First-principles data

Crystal	Symmetry	System	Theory	Remark	WF [eV]
rock-salt YS	Fm-3m	(001) surface, 8.2 Å film	PBEsol	doubtful	2.37
TlSbO4	Cmmm	(100) surface plane, t_film = 6.9 Å	TM	-	7.23
Ta2Te3	-	S substituting for Te (site 1 of 3) in a sheet, 1 in 18	r2SCAN	-	4.44
TiV2C2	-	slab model of the (11-20) surface, thickness t ≈ 7 Å (ordered-cell indices), Mo substitution at the outermost Ti sites	PBEsol	-	3.97
Pt5Zn4Ga	P4/mmm	(101) surface plane, t_film = 5.6 Å	vdW-DF2	-	4.88
La2Ni2Ga	P4/mbm	(100) surface plane, t_film = 7.2 Å	LDA	-	2.78
hexagonal zirconium(II) oxide	P-62m	(10-10) surface plane, t_film = 7.6 Å	HISS	-	3.50
La2Cu2O5	Pbam	(010) surface plane, t_film = 10.4 Å	r2SCAN	-	4.04
NiCu5	C2/m	(100) surface plane, t_film = 15.0 Å	PBEsol	-	4.52
Mn2Pt5Zn	-	slab model of the (100) surface, thickness ≈ 8 Å, indexed as {110} in the underlying cubic cell, Cr substituted for the outermost Mn	PBEsol	-	4.72
CoNiZnGe	F-43m	(110) surface, 4.0 Å film	HSE12s	-	4.60
NiV2Se4	C2/m	(010) surface plane, t_film = 8.3 Å	r2SCAN+rVV10	-	5.04